NbWO4 (Cmmm), +1.5% biaxial strain in the (001) plane
functional: PBEsol
density of states within about 0.2 eV of the Fermi level: 0.478 states/eV per atom
energy relative to the unstrained cell: 8.756 meV/atom
mean in-plane stress, positive in tension: 8.113 GPa

MoTaS2Te2 (P3m1), +2.4% biaxial strain in the (0001) plane
functional: optB86b-vdW
density of states within about 0.2 eV of the Fermi level: 0.551 states/eV per atom

HfWSSe3 (P3m1)
functional: r2SCAN
density of states within about 0.2 eV of the Fermi level: 0.209 states/eV per atom

CsCl-type NiAl, +4.5% biaxial strain in the (111) plane, other dimensions held
functional: WC
density of states within about 0.2 eV of the Fermi level: 0.460 states/eV per atom
mean Fermi velocity: 6.885 10⁵ m/s

Zr4CN3 (Cmmm), +1.5% biaxial strain in the (001) plane, other dimensions held
functional: LDA
density of states within about 0.2 eV of the Fermi level: 0.295 states/eV per atom

HgB2CGe (Pmn21)
functional: PBE
density of states within about 0.2 eV of the Fermi level: 0.195 states/eV per atom

TiVO4 (Imm2)
functional: r2SCAN
density of states within about 0.2 eV of the Fermi level: 0.191 states/eV per atom
spin polarisation near the Fermi level: 99.99 %
largest spin moment on one atom: 0.830 μB

PtPdSi2 (Pmn21), -1% biaxial strain in the (001) plane
functional: PBE
density of states within about 0.2 eV of the Fermi level: 0.285 states/eV per atom
energy relative to the unstrained cell: 2.203 meV/atom
mean in-plane stress, positive in tension: -2.269 GPa

CuAl (R-3m), -3% biaxial strain in the (0001) plane, other dimensions held
functional: PBE
density of states within about 0.2 eV of the Fermi level: 0.317 states/eV per atom
mean Fermi velocity: 8.573 10⁵ m/s

NiCoPtAl3 (P4mm), on the lattice of RhCoPtAl3
functional: vdW-DF2
density of states within about 0.2 eV of the Fermi level: 0.486 states/eV per atom
spin polarisation near the Fermi level: -9.12 %
largest spin moment on one atom: 0.606 μB

ScIn3B3 (R3m), +1.5% biaxial strain in the (0001) plane
functional: PBE
density of states within about 0.2 eV of the Fermi level: 0.390 states/eV per atom

NbTaAsP (Imm2), -2.4% biaxial strain in the (100) plane
functional: PBE
remark: doubtful: the k-mesh, or the interpolation on it, may be too coarse
density of states within about 0.2 eV of the Fermi level: 0.136 states/eV per atom

Mg3P (Pm-3m)
functional: PBEsol
density of states within about 0.2 eV of the Fermi level: 0.381 states/eV per atom

CoFe (P-6m2)
functional: r2SCAN
density of states within about 0.2 eV of the Fermi level: 1.665 states/eV per atom
mean Fermi velocity: 2.628 10⁵ m/s

PbRuBa2O6 (P4/mmm)
functional: vdW-DF-C09
density of states within about 0.2 eV of the Fermi level: 0.223 states/eV per atom
spin polarisation near the Fermi level: -25.82 %
largest spin moment on one atom: 1.678 μB

Ti3NbSi2Ge2 (Pmmm), +0.75% uniaxial strain along [001]
functional: LDA
density of states within about 0.2 eV of the Fermi level: 0.616 states/eV per atom
energy relative to the unstrained cell: 0.391 meV/atom
uniaxial stress, positive in tension: 0.993 GPa

Ta3Ge5 (Pmmm)
functional: revTPSS
density of states within about 0.2 eV of the Fermi level: 0.450 states/eV per atom

IrSi2 (Fm-3m), +2.4% uniaxial strain along [001], other dimensions held
functional: rSCAN
density of states within about 0.2 eV of the Fermi level: 0.336 states/eV per atom
mean Fermi velocity: 8.280 10⁵ m/s

NbZrSr2O6 (P4/mmm), at 4 GPa
functional: revPBE
density of states within about 0.2 eV of the Fermi level: 0.223 states/eV per atom

Au4Zn (R-3m), -1.2% biaxial strain in the (0001) plane
functional: PBE
remark: doubtful
density of states within about 0.2 eV of the Fermi level: 0.286 states/eV per atom
energy relative to the unstrained cell: 2.834 meV/atom

Ge2SiC (P-4m2)
functional: GFN1-xTB (tight binding)
density of states within about 0.2 eV of the Fermi level: 0.090 states/eV per atom

NaSb2 (Fd-3m), on the lattice of NaBi2
functional: PBEsol+D3(BJ)
remark: doubtful
density of states within about 0.2 eV of the Fermi level: 0.361 states/eV per atom

KCs (Pm-3m), -2% biaxial strain in the (001) plane
functional: LAK
density of states within about 0.2 eV of the Fermi level: 0.887 states/eV per atom
mean Fermi velocity: 4.761 10⁵ m/s
energy relative to the unstrained cell: -0.107 meV/atom
mean in-plane stress, positive in tension: 0.013 GPa

Cs2SBrF6 (Fm-3m)
functional: optB88-vdW
density of states within about 0.2 eV of the Fermi level: 0.379 states/eV per atom

Co3TaTi2 (P4/mmm)
functional: PBEsol
density of states within about 0.2 eV of the Fermi level: 0.938 states/eV per atom

MnSrO3 (Pm-3m), on the lattice of SrVO3
functional: r2SCAN
remark: doubtful
density of states within about 0.2 eV of the Fermi level: 0.114 states/eV per atom
spin polarisation near the Fermi level: -35.61 %

MoVN2 (P-6m2), -0.5% biaxial strain in the (0001) plane
functional: PBEsol
density of states within about 0.2 eV of the Fermi level: 0.505 states/eV per atom
energy relative to the unstrained cell: 1.042 meV/atom
mean in-plane stress, positive in tension: -3.543 GPa

Nb3Ta (Fm-3m), on the lattice of TaW3
functional: revPBE
density of states within about 0.2 eV of the Fermi level: 1.334 states/eV per atom
mean Fermi velocity: 5.620 10⁵ m/s

BaAg3Ga4 (P4/mmm)
functional: LDA
density of states within about 0.2 eV of the Fermi level: 0.486 states/eV per atom

NiCu3 (R-3m), +1% biaxial strain in the (0001) plane
functional: PBEsol
density of states within about 0.2 eV of the Fermi level: 0.518 states/eV per atom
mean Fermi velocity: 5.413 10⁵ m/s
energy relative to the unstrained cell: 2.201 meV/atom
mean in-plane stress, positive in tension: 3.308 GPa

VTaSe4 (P-6m2), +1.6% biaxial strain in the (0001) plane
functional: r2SCAN
density of states within about 0.2 eV of the Fermi level: 0.500 states/eV per atom
spin polarisation near the Fermi level: 20.10 %
largest spin moment on one atom: 1.199 μB

Al7Cu (C2/m)
functional: PBE
density of states within about 0.2 eV of the Fermi level: 0.375 states/eV per atom